Simulation summary

Calculations on N at the Σ11 (332) symmetric tilt boundary about [1-10] in fcc Cu (solute concentration per unit boundary area: 0.83 nm⁻²) with r²SCAN (remark: this method missed its lab check) yield an impurity segregation energy at its preferred segregation site, relative to its preferred site in bulk copper (negative if bound) of -0.72 eV.